Simulation summary

Crystal; Space group; Case; Method; Remark; Result
interstitial H in amorphous InGaZnO4 (cooled at 3 K/ps); -; 168-atom sample no. 5, Fermi level at the conduction band minimum, against ½H2; HSE06; "a learned potential made the glass; the activation energy is too high, to judge by measurements"; formation energy of the most stable site plus percolation barrier for migration, charge +1 0.32 eV
gas-phase dissociation IrCp(C2H4) → IrCp + C2H4; -; -; r2SCAN-D4//ωB97X-D3(BJ); not checked against measurements; 0 K bond dissociation energy 2.99 eV
T-phase (P4mm) KNbO₃ (001) layer between two grounded V (001) contacts; -; 17 cation planes thick, ending in NbO2, bcc V strained to fit the film, abrupt single-domain model, at the interface that the polarization points toward; r2SCAN+rVV10; "not checked against measurements; the electrode is strained by up to 5.8%"; "surface density of contacts between the film's O and the electrode's V 12.7 per nm²; shortest contact distance between film O and electrode V atoms 1.96 Å; mean interfacial bond length between film O and electrode V 1.96 Å; surface density of contacts between the film's Nb and the electrode's V 31.7 per nm²; shortest contact distance between film Nb and electrode V atoms 2.77 Å; mean interfacial bond length between film Nb and electrode V 2.89 Å"
amorphous Si₃N₄ with 4.3×10¹⁴ cm⁻² NH₂ and 4.3×10¹⁴ cm⁻² NH; -; "MoO2Cl2 adsorbed on a full inhibitor layer of acetic acid (bound by AcOH + NH2* → C2H3O2* + NH3; 4.3 per nm²), less one molecule per cell,, lateral cell area: 1.16 nm²"; r2SCAN+rVV10; "one patch of a glass that a learned potential made; the slab has a lower form"; "shortest distance from the molecule's O to the surface's H 2.13 Å; minimum Mo(molecule)–O(inhibitor) distance 2.31 Å; shortest distance from the molecule's Mo to the surface's N 2.26 Å; height of the precursor's Mo relative to the undisturbed layer's topmost non-H atom -0.8 Å; net QTAIM (Bader) charge of the adsorbed species -0.24 e"
wurtzite GaN alloyed with Zn at 4.17% of the metal sites and O at 4.17% of the non-metal sites; -; zero external stress, single Ga₄₆Zn₂N₄₆O₂ SQS cell, lowest-lying free (unconstrained) switching path found, 48-f.u. cell; HSE06 on r2SCAN+rVV10 geometries; not checked against measurements; energy barrier to polarisation reversal, ΔEb 107.5 meV per formula unit
monoclinic zirconium(IV) oxide; P2₁/c; V_O, three-coordinate oxygen site, defect charge +2; PBEsol; "a lower structure may have been missed; this charge state may not be the stable one"; "distance from the vacancy to the nearest O atom 2.19 Å; distance from the vacancy site to its 2 nearest Zr neighbors 2.29 Å; 3rd shortest vacancy–Zr distance 2.32 Å; O-to-vacancy distance d(O–vac) for the 2nd closest O atom 2.40 Å; 3rd shortest vacancy–O distance 2.47 Å"
amorphous gallium zinc oxide with an atomic Ga:Zn ratio of 1:5; -; "Zn atom (bonded to 3 O and 1 H; to 4 O without the defect; 1.75 Å from the defect) at an O vacancy holding two H (charge 0; as two H on metals; the missing O was bonded to 4 Zn; nearest metals Zn at 1.7 Å, Zn at 1.8 Å, Zn at 2.8 Å, Zn at 2.9 Å and Zn at 3.7 Å)"; LAK on r2SCAN geometries; "such values missed their lab check; a learned potential made the glass"; C_Q (e²qQ/h) of ⁶⁷Zn 17.0 MHz
gas-phase dissociative electron attachment e⁻ + WCl5(NEtMe) → WCl5 + NEtMe⁻; -; -; ωB97M-V//ωB97X-D3(BJ); not checked against measurements; Eth (thermochemical, 0 K) 1.36 eV
gaseous SiH(NH2); -; name: amidohydridosilicon; ωB97M-V//ωB97X-D3(BJ); -; cation relaxation energy (E_relaxed − E_neutral geometry) -0.36 eV
Ru (0001), bare; -; "trimethylaluminium adsorbed on a full inhibitor layer of butanethiol (bound by BuSH → C4H9S* + ½ H2; 5.7 per nm²), less one molecule per cell,, lateral cell area: 1.57 nm²"; transition-state theory on rev-vdW-DF2//r2SCAN+rVV10; "not checked against measurements; with estimated vibrations"; lg(k_des/s⁻¹), molecular desorption, T = 150 °C 12.8
amorphous In-Ga-Zn oxide (In:Ga:Zn = 1:1:4); -; "Zn atom (neighbours O at 1.93, 1.97 and 2.00 Å; H at 1.65 Å; nearest metal Zn at 2.94 Å; 1.65 Å from the defect) at an O vacancy holding one H (charge -1; as H on metal; the missing O was bonded to 4 Zn; nearest metals Zn at 1.9 Å, Zn at 2.1 Å, Zn at 2.1 Å, Zn at 2.8 Å and Zn at 3.0 Å)"; LAK on r2SCAN geometries; "such values missed their lab check; a learned potential made the glass; it may ionize in a larger cell; metals trap two of the electrons, and in HSE06 such forms are almost never as stable as charge +1"; "C_Q (e²qQ/h) of ⁶⁷Zn -10.5 MHz; electric field gradient asymmetry parameter 0.50"
3C-carborundum; -; Ge at an interstitial site, lowest-energy structure on the migration pathway; r2SCAN; not checked against measurements; "lowest diagonal component of the elastic dipole tensor in its principal axes, for charge state +4 and a Fermi level at the valence band edge (positive if it swells the crystal) 17.4 eV; middle of the three eigenvalues of the elastic dipole P, charge state q = +4, Fermi level pinned at the VBM, P > 0 for expansion 18.5 eV; largest principal elastic dipole component, q = +4, Fermi level referenced to and set at the VBM (positive sign for lattice dilation) 19.0 eV"
Cu2O(100) with 5.6 bridging OH per nm² (a model of copper's native oxide), carrying the product of O-H* + Ru(PhEt)(Et-chd) → O-Ru(PhEt)(Et-chd·H)*; -; reaction Ru(PhEt)(Et-chd·H)* + H2 → RuH(PhEt)(Et-chd·H)* + H* (with that H on an atom that held the fragment), 10 Pa gas pressure, 1.43 nm² cell; transition-state theory on rev-vdW-DF2//r2SCAN+rVV10; "not checked against measurements; a by-product's leaving isn't counted; a lower path may exist; a product has no bond to the surface, and might desorb; other bonds change too; with estimated vibrations"; "log10 of the net rate per site in s⁻¹ at 150 °C, ignoring competing reactions -8.8; log10 of the net rate per site in s⁻¹ at 250 °C, ignoring competing reactions -6.4; log10 of the net rate per site in s⁻¹ at 350 °C, ignoring competing reactions -4.7; log10 of the net rate per site in s⁻¹ at 450 °C, ignoring competing reactions -3.9"
diamond-cubic germanium; Fd3̄m; substitutional P paired with H at an interstitial site, at the measured lattice, charge 0, C3v symmetry, local vibrational mode: the highest of 4, mainly a stretch of Ge-H; r2SCAN; "the structure may be metastable in r2SCAN; the neighbours' giving way would lower it by roughly 1%"; "anharmonic fundamental frequency in the independent-mode approximation 1677 1/cm; anharmonic wavenumber of the first overtone 3269 1/cm; anharmonic fundamental wavenumber with deuterium substituted for hydrogen 1209 1/cm; ν(H)/ν(D) (anharmonic) 1.387; relative anharmonic shift from the harmonic wavenumber -5.0 %"
Ir; Fm-3m; cleavage through a sheet of interstitial H in the (111) plane, 3.91 H per nm² or 1 per 4 primitive cells of the plane, neutral cell, cut between atomic planes 2.22 Å apart; RPBE on rescaled r2SCAN geometries; not checked against measurements; relaxed cleavage energy (sum over both faces) 3.23 J/m^2
the gas-phase dissociation YOF → YF + O; -; -; PBE0-D3(BJ)//ωB97X-D3(BJ); not checked against measurements; 0 K bond dissociation energy 6.23 eV
e + Pt(PF₃)₂ → PF₃ + Pt(PF₃)+ + 2e (dissociative ionization, gas phase); -; -; PBE0-D3(BJ)//ωB97X-D3(BJ); not checked against measurements; Eth (thermochemical, 0 K) 10.62 eV
coordination of the HO₂⁻ anion to [Cd(HO₂)(H₂O)₅]⁺ in water to yield neutral [Cd(HO₂)₂(H₂O)₄] and release one H₂O; -; ligand, in any protonation state: peroxide; LC-ωPBE-D3(BJ)/SMD//B3LYP-D4 with no outer waters; "the same calculation in ωB97M-V/SMD missed its lab check; the method's mean absolute error on like measurements is 8.8 log units; a structure keeps a stray imaginary mode"; log10 of the complex formation constant at 25 °C 6.1
amorphous Al₂O₃ surface bearing 7.2 OH groups per nm²; -; thiophene adsorbed, lateral cell area: 1.11 nm²; HSE06-D3(BJ)//r2SCAN+rVV10; "not checked against measurements; includes a surface proton's move; one patch of a glass that a learned potential made; the slab has a lower form"; E_ads of the molecule (negative = bound) -0.89 eV
AlN(101̄0) with adsorbed NH₂ (one per top Al) and H (one per top N); -; "reaction N-H* + N-AlCl2* → (N)2AlCl* + HCl (later ligand exchange; following N-H* + AlCl3 → N-AlCl2* + HCl; the grafted Al is bonded to one N and two NH2 of the surface), 0.93 nm² slab cell"; ωB97M-V//r2SCAN+rVV10; "r2SCAN+rVV10 missed its lab check on barriers; may be largely strain; other bonds change too; the saddle may be that of another motion"; "forward reaction barrier, Ea,fwd 1.96 eV; reverse activation barrier measured from the adsorbed final state 0.30 eV; overall energy barrier including desorption (largest rise from any state to a later one) 3.19 eV"
hydrogen interstitial near the heterointerface of an amorphous HfO₂ film on amorphous InGaZn₄O₇; -; 6.4 Å from interface 2 in a-InGaZn₄O₇, bonded to 1 O for q = +1 and to 1 Ga for q = -1; TASK; "one site in one model; one charge is only metastable; the same calculation in HSE06 missed its lab check"; trap energy ET − EV for the +1/0 transition, with respect to the a-InGaZn₄O₇ valence band 4.89 eV
gas-phase ion-pair formation e⁻ + Hacnac → acnac⁺ (rearranged) + H⁻ + e⁻; -; parent molecule: 4-methylamino-3-penten-2-one, acnac: the neutral radical of the 4-methylamino-3-penten-2-onato ligand; CCSD(T)//ωB97X-D3(BJ); not checked against measurements; Eth (thermochemical, 0 K) 9.41 eV
polar o-Hf₀.₅Zr₀.₅O₂ co-doped on the cation sublattice with La (12.5%) and Nb (12.5%); -; zero stress, one Hf₁₂Zr₁₂La₄Nb₄O₆₄ special quasirandom structure (SQS); r2SCAN+rVV10; -; "average dynamical charge of La, Born (transverse) 4.33 e; average dynamical charge of Hf, Born (transverse) 5.29 e; average dynamical charge of Zr, Born (transverse) 5.40 e; average dynamical charge of Nb, Born (transverse) 6.24 e; average dynamical charge of O, Born (transverse) -2.66 e"
the gas-phase dissociation ScH(OMe)2⁺ → Sc(OMe)2 + H⁺; -; -; ωB97M-V//ωB97X-D3(BJ); not checked against measurements; fragmentation energy at 0 K 7.87 eV
reaction H2O* + O* → 2 OH* on Mo/Si-terminated tetragonal MoSi2(110); -; -; optB88-vdW//rev-vdW-DF2; not checked against measurements; reaction energy at infinite separation of the adsorbed species 0.00 eV
homogeneous gas reaction ScCl₃ + SiH₃ → ScCl₂ + SiH₃Cl (abstraction route); -; -; transition-state theory with Eckart tunneling on PW6B95-D3(BJ)//ωB97X-D3(BJ); "not checked against measurements; in ωB97M-V at 300 °C it's limited by the products' separation, so only an upper bound; overstated, as the saddle lies below the reactants"; "log10 k_HPL at 100 °C (k in cm³/molecule/s) -15.7; log10 k_HPL at 200 °C (k in cm³/molecule/s) -14.5; log10 k_HPL at 300 °C (k in cm³/molecule/s) -13.7; log10 k_HPL at 400 °C (k in cm³/molecule/s) -13.1"
N dangling bond (backed by three Ga) near the interface of Al₂O₃ on GaN(0001); -; 1.0 Å into the GaN from interface 2, the N face, (000-1), of GaN against Al2O3, total charge +1, reaction: among the atoms of N-H + H on an anion, a step that breaks N-H, O-H, Al-O, Al-O and Al-O and forms N-H, O-Al and O-H; HSE06; "one path at one site in one model; a more direct path may be much lower; more than one step, with one saddle converged; not checked against measurements"; reverse activation energy 1.51 eV
gaseous SbH2(NMe2); -; name: (dimethylamido)dihydridoantimony; ωB97M-V without VV10//ωB97X-D3(BJ); -; total dipole moment 0.48 D
one He atom on free-standing monolayer 1T-HfS2 with one S vacancy in the upper face; -; -; rev-vdW-DF2 on r2SCAN+rVV10 geometries; r2SCAN+rVV10 missed its lab check on the few such cases measured; adsorption energy (in its physisorption well on the upper side, negative if bound) -0.027 eV
CH₂CCCHCHCH* + O* -> CH₂CCCHCHC* + OH* on Rh (211); -; -; r2SCAN+rVV10//rev-vdW-DF2; "not checked against measurements; the slab's lower magnetic state isn't used"; reaction energy at infinite separation of the adsorbed species -0.53 eV
gaseous WH2; -; name: tungsten dihydride; ωB97M-V//ωB97X-D3(BJ); -; spin multiplicity of the lowest electronic state 5
inward N diffusion at Ta(110); -; nitrogen at 1.6 atoms per nm², moving from its lowest energy minimum at depths up to 2.15 Å to its lowest at depths of 2.15 to 4.3 Å; BEEF-vdW + harmonic transition-state theory on rescaled rev-vdW-DF2 geometries and vibrations; -; "log₁₀ rate constant (s⁻¹) at 200 °C -3.1; log₁₀ rate constant (s⁻¹) at 300 °C -0.3; log₁₀ rate constant (s⁻¹) at 400 °C 1.7"